Calculated properties

PBEsol gives the (001) surface of PbBi (Fm-3m) (12.8 Å film) (remark: doubtful) an average DOS within approximately ±0.2 eV of the Fermi level of 0.598 states/eV per atom.

PBEsol predicts that the (11-20) face of WSiC2 (R3m) (9.3 Å slab) has an average DOS within approximately ±0.2 eV of the Fermi level of 0.397 states/eV per atom.

LDA (VWN) predicts that Ti2NbN3 (I4/mmm) has an average DOS within approximately ±0.2 eV of the Fermi level of 0.421 states/eV per atom.

rev-vdW-DF2 gives a freestanding sheet of FeSe (P4/nmm) (2L) (remark: doubtful) an average DOS within approximately ±0.2 eV of the Fermi level of 0.737 states/eV per atom.

PBE predicts that Ge3Si2C (Imm2) has an average DOS within approximately ±0.2 eV of the Fermi level of 0.092 states/eV per atom.

r2SCAN gives the (100) face of FeB-type HfSi (Pnma) (6.8 Å slab) an average DOS within approximately ±0.2 eV of the Fermi level of 0.400 states/eV per atom.

PBEsol predicts that a freestanding sheet of AsNbS4 (Cm) (1L) (remark: doubtful) has an average DOS within approximately ±0.2 eV of the Fermi level of 0.146 states/eV per atom.

PBEsol gives Ti2CN (C2/m) an average DOS within approximately ±0.2 eV of the Fermi level of 0.319 states/eV per atom.